Computed values

CuBSe₂ in Pna2₁, No. 33 by r2SCAN -> bulk modulus 96 GPa
Mg₅Al in P6̄2m, No. 189 by r2SCAN -> bulk modulus 44 GPa
C₁₀H₁₆BrN₃ in Cc, No. 9 by r²SCAN+rVV10 -> bulk modulus 11 GPa
SrAu2Ga5 in C2/m by r2SCAN -> bulk modulus 69 GPa